CuScSe3Sr in P21/m | HSE06 + spin-orbit coupling | 600 K intrinsic carrier concentration: 4.5e+14 per cm³ | 900 K intrinsic carrier concentration: 4.8e+16 per cm³
tungstenite (tungsten disulfide) in P63/mmc | r2SCAN + spin-orbit coupling (remark: The undoped crystal's own electrons and holes change the coefficient by 10 μV/K or more up to 10¹⁸ per cm³ at 900 K, and the second set's often at heavier doping and lower temperature too. Those values hang on the gap, and on giving electrons and holes the same relaxation time. r2SCAN usually makes a gap too narrow. HSE06 gives these bands a gap of 1.51 eV) | 600 K intrinsic carrier concentration: 2.2e+15 per cm³ | 900 K intrinsic carrier concentration: 1.5e+17 per cm³
Ca2SnTe3 in Immm | HSE06 + spin-orbit coupling | 900 K intrinsic carrier concentration: 1.4e+16 per cm³
Hf2Ni4Sb4Ti in I-42m | r2SCAN + spin-orbit coupling (remark: The undoped crystal's own electrons and holes change the coefficient by 10 μV/K or more up to 10¹⁸ per cm³ at 600 K and up to 10¹⁹ at 900 K, and the second set's often at heavier doping and lower temperature too. Those values hang on the gap, and on giving electrons and holes the same relaxation time. HSE06 gives these bands a gap of 0.73 eV) | 300 K intrinsic carrier concentration: 2e+14 per cm³ | 600 K intrinsic carrier concentration: 3.5e+17 per cm³ | 900 K intrinsic carrier concentration: 6.4e+18 per cm³
tantalum phosphide (TaP) in I41md | r2SCAN + spin-orbit coupling (remark: The undoped crystal's own electrons and holes change the coefficient by 10 μV/K or more up to 10²⁰ per cm³ at 300 K, up to 10²⁰ at 600 K and up to 10²¹ at 900 K, and the second set's often at heavier doping and lower temperature too. Those values, of which some even have their sign reversed, hang on the overlap, and on giving electrons and holes the same relaxation time. r2SCAN can close a real gap. HSE06 gives these bands no gap) | 300 K intrinsic carrier concentration: 4.2e+19 per cm³ | 600 K intrinsic carrier concentration: 1e+20 per cm³ | 900 K intrinsic carrier concentration: 2.1e+20 per cm³
BaCaPb in Pnma | HSE06 + spin-orbit coupling | 300 K intrinsic carrier concentration: 1.3e+16 per cm³ | 600 K intrinsic carrier concentration: 1.5e+18 per cm³ | 900 K intrinsic carrier concentration: 1.1e+19 per cm³
HoNiSb in F-43m | HSE06 hybrid DFT | 300 K intrinsic carrier concentration: 7.3e+15 per cm³ | 600 K intrinsic carrier concentration: 1.4e+18 per cm³ | 900 K intrinsic carrier concentration: 9.9e+18 per cm³
AgBaLaSTe2 in Cmcm | r2SCAN + spin-orbit coupling | 600 K intrinsic carrier concentration: 4.9e+14 per cm³ | 900 K intrinsic carrier concentration: 4.9e+16 per cm³
AlGaSe2Te2Zn in P1 | r2SCAN + spin-orbit coupling | 900 K intrinsic carrier concentration: 1e+15 per cm³
ZnSb2 in P21/c | HSE06 + spin-orbit coupling | 600 K intrinsic carrier concentration: 1.3e+16 per cm³ | 900 K intrinsic carrier concentration: 4.3e+17 per cm³
SnTi2 in P63/mmc | r2SCAN + spin-orbit coupling (remark: The undoped crystal's own electrons and holes change the coefficient by 10 μV/K or more up to 10²¹ per cm³ at 300 K, up to 10²¹ at 600 K and up to 10²¹ at 900 K, and the second set's often at heavier doping and lower temperature too. Those values hang on the overlap, and on giving electrons and holes the same relaxation time. HSE06 gives these bands no gap) | 300 K intrinsic carrier concentration: 2.2e+20 per cm³ | 600 K intrinsic carrier concentration: 5.9e+20 per cm³ | 900 K intrinsic carrier concentration: 1.2e+21 per cm³
2H-GeSi | HSE06 + spin-orbit coupling | 600 K intrinsic carrier concentration: 8.1e+15 per cm³ | 900 K intrinsic carrier concentration: 3.3e+17 per cm³
stannite copper cadmium germanium selenide in I-42m | HSE06 + spin-orbit coupling | 600 K intrinsic carrier concentration: 4.9e+15 per cm³ | 900 K intrinsic carrier concentration: 1.5e+17 per cm³
CaF6Pd2 in C2/c | r2SCAN + spin-orbit coupling (remark: The undoped crystal's own electrons and holes change the coefficient by 10 μV/K or more up to 10¹⁹ per cm³ at 900 K, and the second set's often at heavier doping and lower temperature too. Those values hang on the gap, and on giving electrons and holes the same relaxation time. r2SCAN usually makes a gap too narrow. HSE06 gives these bands a gap of 2.71 eV) | 600 K intrinsic carrier concentration: 6.7e+16 per cm³ | 900 K intrinsic carrier concentration: 2.5e+18 per cm³
tritin tetroxide (Sn3O4) in Pbam | r2SCAN + spin-orbit coupling (remark: The undoped crystal's own electrons and holes change the coefficient by 10 μV/K or more up to 10¹⁸ per cm³ at 900 K, and the second set's often at heavier doping and lower temperature too. Those values hang on the gap, and on giving electrons and holes the same relaxation time. r2SCAN usually makes a gap too narrow. HSE06 gives these bands a gap of 1.77 eV) | 600 K intrinsic carrier concentration: 4e+14 per cm³ | 900 K intrinsic carrier concentration: 6.1e+16 per cm³
As2Ga5PS3 in Pmm2 | r2SCAN + spin-orbit coupling | 900 K intrinsic carrier concentration: 2.5e+15 per cm³
ZnSiAsP in I212121 | r2SCAN + spin-orbit coupling | 900 K intrinsic carrier concentration: 1.5e+16 per cm³
beta-mercury sulfide | r2SCAN + spin-orbit coupling (remark: The undoped crystal's own electrons and holes change the coefficient by 10 μV/K or more up to 10¹⁹ per cm³ at 300 K, up to 10²⁰ at 600 K and up to 10²⁰ at 900 K, and the second set's often at heavier doping and lower temperature too. Those values, of which some even have their sign reversed, hang on the gap, and on giving electrons and holes the same relaxation time. r2SCAN usually makes a gap too narrow. HSE06 gives these bands a gap of 0.37 eV) | 300 K intrinsic carrier concentration: 1.6e+18 per cm³ | 600 K intrinsic carrier concentration: 6.5e+18 per cm³ | 900 K intrinsic carrier concentration: 1.5e+19 per cm³
Cu2SSe2Sn in Cmc21 | HSE06 + spin-orbit coupling | 300 K intrinsic carrier concentration: 9.7e+14 per cm³ | 600 K intrinsic carrier concentration: 2.1e+17 per cm³ | 900 K intrinsic carrier concentration: 1.9e+18 per cm³
GST124 (GeSb2Te4) in Pbam | r2SCAN + spin-orbit coupling (remark: The undoped crystal's own electrons and holes change the coefficient by 10 μV/K or more up to 10¹⁸ per cm³ at 300 K, up to 10²⁰ at 600 K and up to 10²⁰ at 900 K, and the second set's often at heavier doping and lower temperature too. Those values, of which some even have their sign reversed, hang on the gap, and on giving electrons and holes the same relaxation time. r2SCAN usually makes a gap too narrow. HSE06 gives these bands a gap of 0.38 eV) | 300 K intrinsic carrier concentration: 6.7e+17 per cm³ | 600 K intrinsic carrier concentration: 1.2e+19 per cm³ | 900 K intrinsic carrier concentration: 4.5e+19 per cm³
In2Te2S in Imm2 | HSE06 + spin-orbit coupling | 900 K intrinsic carrier concentration: 9.8e+14 per cm³
As4SiSnZn2 in I-4 | HSE06 + spin-orbit coupling | 900 K intrinsic carrier concentration: 6.9e+15 per cm³
Ca5Ga2As6 in Pbam | HSE06 + spin-orbit coupling | 600 K intrinsic carrier concentration: 9.2e+16 per cm³ | 900 K intrinsic carrier concentration: 1.6e+18 per cm³
Ba3N2Sb2Sr3 in P63/mmc | HSE06 + spin-orbit coupling | 600 K intrinsic carrier concentration: 1.6e+14 per cm³ | 900 K intrinsic carrier concentration: 2.2e+16 per cm³